Calculated properties

rhombohedral AgRbC2N2 (space group R-3, no. 148); revPBE; average electron effective mass: 1.06 m_0